Formula, Space group, Case, Theory, Computed E_g^dir [eV], expt.
K2O2, Cmce, -, HSE06, 4.07, -
Sr2CdGe2OS6, P-421m, on the r2SCAN structure, DD-RSH-CAM with spin-orbit coupling, 4.56, band gap 3.13 eV (tetragonal)